Computed values

According to HSE06+D3, C7H7IN2Se (P-1) (at 2 GPa) has a calculated minimum direct energy gap of 3.748 eV.
At the DD-RSH-CAM level, lanthanum bismuth aluminum oxide (LaBiAl<sub>2</sub>O<sub>6</sub>) (P4/mmm, no. 123) shows a calculated minimum direct energy gap of 5.173 eV.
At the r2SCAN+rVV10 level, carbon diselenide (CSe<sub>2</sub>) (P4<sub>2</sub>/mnm, no. 136) (under 3 GPa) shows a calculated minimum direct energy gap of 1.803 eV.
According to HSE06, yttrium aluminum indium nitride (Y<sub>2</sub>Al<sub>3</sub>InN<sub>6</sub>) (P1, no. 1) has a calculated minimum direct energy gap of 3.480 eV and a median optical transition energy E<sub>med</sub> of 7.373 eV.
According to TM, Rb2TlCl5 (I4mm) has a calculated minimum direct energy gap of 2.374 eV.
At the r2SCAN level, Cs4Li3AgTi2Te8 (C2) shows a calculated minimum direct energy gap of 1.701 eV.
According to HSE06, cesium sodium lithium bromide (Cs<sub>2</sub>NaLi<sub>2</sub>Br<sub>5</sub>) (P1, no. 1) has a calculated minimum direct energy gap of 5.436 eV.
According to PBEsol, Na<sub>2</sub>SiMoN<sub>4</sub> (I-4, no. 82) has a calculated minimum direct energy gap of 2.553 eV.
According to r2SCANh, In<sub>4</sub>AlP<sub>3</sub>As<sub>2</sub> (I-4m2, no. 119) has a calculated minimum direct energy gap of 1.544 eV.
At the r2SCAN level, magnesium mercury zinc telluride (MgHg<sub>2</sub>ZnTe<sub>4</sub>) (P-4m2, no. 115) shows a calculated minimum direct energy gap of 0.745 eV.
At the r2SCANh level, As2STe2 (P2/m) shows a calculated minimum direct energy gap of 0.632 eV.
At the HISS level, francium bismuth antimonide (Fr<sub>9</sub>Bi<sub>2</sub>Sb) (Immm, no. 71) shows a calculated minimum direct energy gap of 0.592 eV.
According to TM, hafnium tin platinum sulfide (HfSn<sub>2</sub>PtS<sub>8</sub>) (P3m1, no. 156) (biaxially strained by +3.6% in the (0001) plane, cell otherwise fixed) has a calculated minimum direct energy gap of 1.446 eV.
At the HSE06 level, BaCuSb (P63/mmc) shows a calculated minimum direct energy gap of 0.644 eV.
According to WC, SiGe (Pnnm, no. 58) has a calculated minimum direct energy gap of 0.601 eV.
According to WC, Ag2ZnSiSe2Te2 (C2) (+2% uniaxial strain along [100]) has a calculated minimum direct energy gap of 0.293 eV.
At the r2SCAN level, MgZn<sub>3</sub>Se<sub>3</sub>Te (R3m, no. 160) shows a calculated minimum direct energy gap of 1.233 eV.
According to HSE06, Na<sub>2</sub>HfCl<sub>4</sub>Br<sub>2</sub> (C2/m, no. 12) has a calculated minimum direct energy gap of 5.152 eV.
At the HISS level, C<sub>13</sub>H<sub>9</sub>NSe (P2<sub>1</sub>2<sub>1</sub>2<sub>1</sub>, no. 19) (under 2 GPa) shows a calculated minimum direct energy gap of 3.294 eV.
According to HSE06, zinc pyrophosphate (Zn<sub>2</sub>P<sub>2</sub>O<sub>7</sub>) (P2<sub>1</sub>/c, no. 14) has a calculated minimum direct energy gap of 6.453 eV.
At the HSE06 level, beryllium iron silicide (BeFeSi) (I4mm, no. 107) shows a calculated minimum direct energy gap of 2.058 eV and a directionally averaged hole effective mass (harmonic mean) of 0.315 m0.
According to SCAN, GaAlPAs (Cm, no. 8) has a calculated minimum direct energy gap of 1.820 eV.
According to PBE0, lithium mercury indium selenide (Li<sub>3</sub>Hg<sub>2</sub>In<sub>3</sub>Se<sub>8</sub>) (P-4, no. 81) has a calculated minimum direct energy gap of 2.342 eV.
According to RS-DDH, BaAl2Ga2O7 (P63/m) (at 3 GPa) has a calculated minimum direct energy gap of 7.205 eV.
According to HSE06, antiperovskite Ca<sub>3</sub>SnO (under 1 GPa) has a calculated minimum direct energy gap of 0.424 eV.
According to LDA, Ge2SnS2Te (P-3m1) (remark: doubtful: the gap is so narrow that the bands may be crossed or inverted) has a calculated minimum direct energy gap of 0.041 eV.
According to HSE06, GaAsAl4N2P4 (Cm) has a calculated minimum direct energy gap of 1.959 eV.
At the DD-RSH-CAM level, C7H3ClN2O2 (P-1) (+1.5% biaxial strain in the (001) plane) shows a calculated minimum direct energy gap of 5.872 eV.
According to HSE06, YHfNO2 (I212121) (at 10 GPa) has a calculated minimum direct energy gap of 4.293 eV and a directionally averaged hole effective mass (harmonic mean) of 0.974 m0.
At the vdW-DF level, Hf<sub>2</sub>SnGeO<sub>8</sub> (Cmmm, no. 65) shows a calculated minimum direct energy gap of 1.414 eV.
At the HSE06+D3(BJ) level, C<sub>10</sub>H<sub>10</sub>Br<sub>2</sub>N<sub>2</sub> (P-1, no. 2) (under 1 GPa) shows a calculated minimum direct energy gap of 2.229 eV.
According to r2SCAN+D3(BJ), hafnium platinum selenide (Hf<sub>3</sub>PtSe<sub>8</sub>) (P-3m1, no. 164) (biaxially strained by -3% in the (0001) plane) has a calculated minimum direct energy gap of 1.404 eV.